Calculated properties

Formula, Case, Functional, Remark, Result
SiMe3(NMe2) adsorbed on amorphous Ta2O5 with 4.7 OH per nm², "coverage 0.79 per nm², intact", r2SCAN+rVV10, "one small patch, and a learned potential made the glass; the surface is metastable, as it has a lower form; at best metastable, as a reacted form is lower in r2SCAN+rVV10", "substrate deformation energy E_def,sub 0.40 eV; adsorbate distortion energy 0.30 eV; interaction term of the adsorption energy, with adsorbate and surface in their deformed geometries -2.04 eV; nonlocal correlation contribution to the adsorption energy (dispersion) -0.72 eV"
SiMe3Cl adsorbed on β-Si3N4(0001) with 6.0 Si-H and 6.0 NH per nm², "coverage 0.67 per nm², intact", r2SCAN+rVV10, -, "substrate deformation energy E_def,sub 0.01 eV; adsorbate distortion energy 0.01 eV; interaction term of the adsorption energy, with adsorbate and surface in their deformed geometries -0.50 eV; nonlocal correlation contribution to the adsorption energy (dispersion) -0.29 eV"
"SiH2Cl2 adsorbed on GaN(10-10), with one NH2 on each top Ga and one H on each top N", "coverage 1.01 per nm², intact", r2SCAN+rVV10, -, "substrate deformation energy E_def,sub 1.44 eV; adsorbate distortion energy 2.86 eV; interaction term of the adsorption energy, with adsorbate and surface in their deformed geometries -5.54 eV; nonlocal correlation contribution to the adsorption energy (dispersion) -0.41 eV; ΔZPE_ads 0.08 eV; highest normal-mode wavenumber of the adsorbate in the harmonic approximation 2284 cm-1"
adsorbed WF₆ on a hydroxylated α-Al₂O₃(1-102) slab with 4.1 terminal OH and 4.1 bridging OH per square nanometre, "coverage 0.82 per nm², intact", r2SCAN+rVV10, a bond of the surface opens, "substrate deformation energy E_def,sub 1.94 eV; adsorbate distortion energy 3.70 eV; interaction term of the adsorption energy, with adsorbate and surface in their deformed geometries -8.40 eV; nonlocal correlation contribution to the adsorption energy (dispersion) -0.57 eV"
AlMe2(OiPr) adsorbed on bare Cu2O(111), "coverage 0.81 per nm², intact", r2SCAN+rVV10, "at best metastable, as a reacted form is lower in r2SCAN+rVV10", "substrate deformation energy E_def,sub 0.56 eV; adsorbate distortion energy 0.91 eV; interaction term of the adsorption energy, with adsorbate and surface in their deformed geometries -4.53 eV; nonlocal correlation contribution to the adsorption energy (dispersion) -0.57 eV"
adsorbed ruthenocene on an adsorbate-free InAs(110) surface, "coverage 0.64 per nm², intact", r2SCAN+rVV10, -, "substrate deformation energy E_def,sub 0.05 eV; adsorbate distortion energy 0.02 eV; interaction term of the adsorption energy, with adsorbate and surface in their deformed geometries -0.83 eV; nonlocal correlation contribution to the adsorption energy (dispersion) -0.44 eV"
XeF₂ on Si(111) terminated by one Cl atom per surface Si atom, "coverage 0.87 per nm², intact", r2SCAN+rVV10, "at best metastable, as a reacted form is lower in r2SCAN+rVV10", "substrate deformation energy E_def,sub 0.00 eV; adsorbate distortion energy 0.00 eV; interaction term of the adsorption energy, with adsorbate and surface in their deformed geometries -0.22 eV; nonlocal correlation contribution to the adsorption energy (dispersion) -0.15 eV; ΔZPE_ads 0.01 eV; highest normal-mode wavenumber of the adsorbate in the harmonic approximation 540 cm-1"
"ZnEt2 adsorbed on Ge(111), with one Cl on each top Ge atom", "coverage 0.80 per nm², intact", r2SCAN+rVV10, "at best metastable, as a reacted form is lower in r2SCAN+rVV10", "substrate deformation energy E_def,sub 0.00 eV; adsorbate distortion energy 0.00 eV; interaction term of the adsorption energy, with adsorbate and surface in their deformed geometries -0.40 eV; nonlocal correlation contribution to the adsorption energy (dispersion) -0.27 eV"